InYAl2N4 (space group P3m1, trigonal), (0001) plane strained biaxially by +1.5% | M06-2X | computed lowest direct bandgap 5.148 eV
C6H6N2O2 (space group Pna21, orthorhombic), 4 GPa | rVV10 | computed lowest direct bandgap 2.518 eV
Mg2ScNbO6 (space group Fm-3m, cubic) | HSE06 hybrid DFT | computed lowest direct bandgap 2.449 eV
SbS2 (space group C2/m, monoclinic) | HSE06+D3 | computed lowest direct bandgap 2.051 eV